Crystal  Symmetry  Functional  Result
NaYSn2O6  P4/mmm  r2SCAN  volumetric mass density 5.758 g cm⁻³; average nearest-neighbour interatomic distance 2.157 angstrom; unit-cell parameter a 3.985 angstrom; unit-cell edge length c 8.086 angstrom; mean distance between the yttrium site and the 12 closest atoms 2.691 angstrom
MgNi₆Ga  P4/mmm  PBEsol  volumetric mass density 8.189 g cm⁻³; average nearest-neighbour interatomic distance 2.488 angstrom; unit-cell parameter a 3.571 angstrom; unit-cell edge length c 7.094 angstrom; mean distance between the nickel site and the 12 closest atoms 2.520 angstrom
KCuSe  P4/nmm  r2SCAN  volumetric mass density 4.401 g cm⁻³; average nearest-neighbour interatomic distance 2.783 angstrom; unit-cell parameter a 4.297 angstrom; unit-cell edge length c 7.422 angstrom; mean distance between the copper site and the 4 closest atoms 2.558 angstrom
DyNiSb  P42/mmc  PBEsol  volumetric mass density 8.767 g cm⁻³; average nearest-neighbour interatomic distance 2.768 angstrom